First-principles data

rhombohedral Cs9Ag3As2I6 (No. 166) was studied in r2SCAN+rVV10, where its formation energy per atom equals -1.23 eV atom⁻¹.
Within HSEsol, RbNbO3 (P4mm) is found to have a calculated smallest direct band-gap energy E_g,dir of 4.14 eV, a calculated fundamental gap including spin–orbit effects of 3.10 eV and a mass per unit volume of 4.75 g cm⁻³.
hexagonal CeNiSb (cerium nickel antimonide) (No. 194) was studied in r²SCAN, where its largest local moment equals 1.02 Bohr magnetons, its magnetization equals 0.18 T, its spin polarization ratio at the Fermi energy (absolute value) equals 69 % and its ferromagnetic stabilization energy relative to the lowest competing magnetic order equals 4.7 meV per magnetic atom.
Within r²SCAN, rhombohedral Na3TlY4Se2S6 (No. 166) is found to have a V/N of 24.6 Å3/atom.
Ta8SbSe (P42/mmc) was studied in r²SCAN, where its B_0 equals 194 GPa.
monoclinic MgAl2Se4 (magnesium aluminum selenide) (No. 7) was studied in r2SCAN+rVV10, where its mass per unit volume equals 3.72 g cm⁻³, its decomposition energy (negative if stable) equals -16 meV per atom and its atomisation energy per atom equals 4.02 eV atom⁻¹.
Within r²SCAN, monoclinic BeP2 (beryllium phosphide) (No. 15) is found to have a G of 78 GPa and a tensile modulus of 183 GPa.
In the lab, Al2O3 (phase not stated) shows a mean surface energy of 0.905 J/m² (polycrystal). The (10-12) surface of hexagonal Al2O3 (aluminum oxide) (No. 194) was studied in r²SCAN, where its surface formation energy equals 1.59 J/m2.
Within r²SCAN, Al3RhS6 (R3) is found to have a G of 62 GPa and a tensile modulus of 157 GPa.
rhombohedral Y5Zr2N6F2 (No. 166) was studied in r²SCAN, where its V/N equals 13.7 Å3/atom.
Within RPBE, the (001) surface of tetragonal CsNi20N4 (cesium nickel nitride) (No. 123) is found to have an E_ads(H) from RPBE of -0.02 eV.
monoclinic CsInS2 (cesium indium sulfide) (No. 5) was studied in r2SCAN+rVV10, where its mass per unit volume equals 4.17 g cm⁻³, its decomposition energy (negative if stable) equals 19 meV per atom and its atomisation energy per atom equals 3.59 eV atom⁻¹.
Within r²SCAN, rhombohedral CuBe3Zn2 intermetallic (No. 166) is found to have a B_0 of 129 GPa.
Within r²SCAN, rhombohedral Ti5Ta2Si2N10 (No. 166) is found to have a formation energy per atom of -1.58 eV atom⁻¹.
rhombohedral CdZnSeS (No. 160) was studied in r²SCAN, where its V/N equals 24.0 Å3/atom.
Within r²SCAN, Sc7ZrAs8 (Fm-3m) is found to have a G of 65 GPa and a tensile modulus of 159 GPa.